Calculated properties

Crystal, Symmetry, Case, Method, Remark, Magnetic moment [μB per atom]
hexagonal Ag1 Er1 Si1, P-62m, -, HSE06, -, 1.01
orthorhombic Cs1 Fe2 Se3(110), Cmcm, 22.1 Å film, HISS, -, 1.00
cubic Cr1 Mn1 Si1 V1, F-43m, -, LDA, -, 0.36
VIr2, I41/amd, "(001) surface, 11.5 Å film", r2SCAN+D3(BJ)-ATM, -, 0.18
rhombohedral Fe4 Ni1(10-11), R-3m, 8.4 Å film, r2SCAN+rVV10, -, 2.45
GdBiS3, Cm, -, rMS-RPBEl, -, 1.40
tetragonal Ag1 Au1 Mn1(110), I4mm, 7.1 Å film, r2SCAN+rVV10, -, 1.53
CoFe3Ni8, Fmmm, -, HSE06, -, 1.44
NiCr2S4, C2/m, "(001) surface, 10.3 Å film", r2SCAN, doubtful, 0.57
tetragonal Ge2 La1 Mn1 Pd1(100), I-4m2, 8.5 Å film, PBEsol, -, 0.64
orthorhombic O4 Ti1 V1(010), Imm2, 7.5 Å film, PBEsol, -, 0.14
Co2 Ir2 Ru1, -, "(0001) surface slab, about 10 Å thick (on the ordered crystal's own axes)", optB86b-vdW, -, 0.48
tetragonal Ga4 Mn5 Zn1, P4/mmm, -, r2SCAN, -, 1.47
MgMnSi, P4/nmm, "(100) surface, 9.5 Å film", HSE06, doubtful: the result may owe much to the strain of another method's geometry, 1.20
GdAlO3 perovskite(100), Pnma, 5.3 Å film, EV93, -, 1.40
Cr1 Ge1 Ta1, -, "(10-10) surface slab, about 12 Å thick (on the ordered crystal's own axes), with W for the outermost Ta", PBEsol, -, 0.22
D03 Fe3Ge(110), -, 8.0 Å film, r2SCAN+rVV10, -, 1.97
CrPdAs, Pnma, "(010) surface, 3.8 Å film", PBEsol, -, 1.11
trigonal Hf1 Mn1 Sb2(10-10), P-3m1, 10.3 Å film, r2SCAN, -, 1.00
orthorhombic Co3 Cu4, Imm2, -, r2SCAN+rVV10, -, 0.78
tetragonal Co4 Rh1 Ti5, P4/mmm, -, BEEF-vdW, -, 0.31
IrCo4Ag3, P3m1, "(11-20) surface, 5.3 Å film", r2SCAN, -, 1.06
monoclinic Hf2 Se10 Ti2 V1, C2/m, -, rVV10, -, 0.09
rhombohedral Cs1 F12 K1 Os2, R-3m, -, mBJ, -, 0.38
cubic B1 Mn2 Rh6(111), Fm-3m, 17.9 Å film, r2SCAN+rVV10, -, 1.00
tetragonal Cr2 Ni5 Rh1, I4/mmm, -, OFR2, -, 0.46
Al3 Cu1 Fe2, -, "(110) surface slab, about 8 Å thick, with Mn for the outermost Cu", HSE12s, -, 1.16
tetragonal Co1 Ga1 Ge1(100), P4/nmm, 5.9 Å film, PBEsol, doubtful, 0.05
tetragonal Al5 Co1 Cu3 Ni1(110), P4mm, 6.2 Å film, HSEsol, -, 0.12
L12 CrNi3, -, -, OFR2, -, 0.55
NdB3O6, C2/c, -, HSE12, -, 0.30
tetragonal Fe2 Pd1 Pt1(110), P4/mmm, 3.8 Å film, r2SCAN, -, 1.85